We ran DFT (PBE) on B at the N position (site 2 of 3) in monoclinic Hf2Ti4C3N3 (space group C2) (1 out of 9) and found that its substitution energy E_sub is 2.47 eV.

We ran vdW-DF-C09 on P at the C position in 3C-SiC (space group F-43m) (1 out of 27) (remark: doubtful: it includes the strain energy of another functional's geometry) and found that its substitution energy E_sub is 2.09 eV.

When P at the S position (5-fold site) in tetragonal barium copper mercury sulfide (Ba2CuHgS4) (space group P4/mmm) (1 out of 16) is calculated with DFT (r2SCAN), the substitution energy E_sub is 2.35 eV.

When O at the N position (site 2 of 3) in rhombohedral HfZr3CN3 (space group R3m) (1 out of 12) is calculated with DFT (r2SCAN), the substitution energy E_sub is -1.66 eV.

We ran SevenNet-l3i5 (machine-learned potential) on Se substituting for Bi (next to 2 La, 7 Li and 1 Y) in Li6LaYBi4 (space group P2/m) (1 in 8) and found that its substitution energy E_sub is -1.49 eV.

When As substituting for Se in Mg3S2Se (space group P-3m1) (1 in 4) is calculated with WC (remark: doubtful: it includes the strain energy of another functional's geometry), the substitution energy E_sub is 2.42 eV.

We ran vdW-DF on P at the S position (site 1 of 2) in 4H-SnS2 (1 out of 16) (remark: doubtful: it includes the strain energy of another functional's geometry) and found that its substitution energy E_sub is 2.29 eV.

We ran SevenNet-0 (machine-learned potential) on N at the O position (3-fold site) in orthorhombic ZrGeO4 (space group F222) ((110) biaxial strain ε∥ = +1.5% (ordered-cell indexing), 1 of 20 sublattice sites) and found that its substitution energy E_sub is 4.81 eV.

We ran DFT (PBE) on N at the Ge position in cubic Si4Ge3C (space group P-43m) (1 out of 12) (remark: doubtful: it includes the strain energy of another functional's geometry) and found that its substitution energy E_sub is 0.38 eV.

We ran PBE+D3(BJ) on Bi at the S position in 3R-Ta2CS2 (1 out of 14) and found that its substitution energy E_sub is 2.09 eV.

We ran PBE+D3(BJ) on Sb at the Se position in CdI2-type HfSe2 (1 out of 18) (remark: doubtful) and found that its substitution energy E_sub is 2.39 eV.

We ran DFT (PBEsol) on As at the Te position (site 3 of 6) in a sheet of BiSb3Te6 (1 out of 18) and found that its substitution energy E_sub is 0.69 eV.